Simulation summary

HSE06 ΔSCF on r2SCAN+rVV10 geometries run on pristine surface of amorphous InGaZnO4, surface Zn atom (bonded to 3 O, and to C and Zn of the adsorbate; 1.5 Å below the adsorbate-free surface's top heavy atom) beside intact adsorbed ZnMe2, surface coverage 0.86 nm⁻² (remark: its lab check passed, but had no case like this; one small patch, and a learned potential made the glass; its calibration, in a metal, may not carry over; at best metastable, as a reacted form is lower) finished: Zn 2p3/2 core-level binding energy (CLBE, from the surface's pre-adsorption vacuum level, aligned to one measured peak) = 1027.61 eV
r2SCAN ΔSCF on r2SCAN+rVV10 geometries run on hydroxylated w-ZnO(0001) with a bridging OH coverage of 5.6 nm⁻², surface Zn atom (bonded to 3 O, and to N of the adsorbate; 1.1 Å below the adsorbate-free surface's top heavy atom) beside the adsorbed product of the step OH* + aniline → NHPh* + H2O, surface coverage 0.92 nm⁻² (remark: the slab has an unscreened polarization field; the slab's own field lowers the top's lines by roughly 0.2 eV against the substrate's; its calibration, in a metal, may not carry over; the product may have lower forms) finished: Zn 2p3/2 core-level binding energy (CLBE, from the surface's pre-adsorption vacuum level, aligned to one measured peak) = 1024.24 eV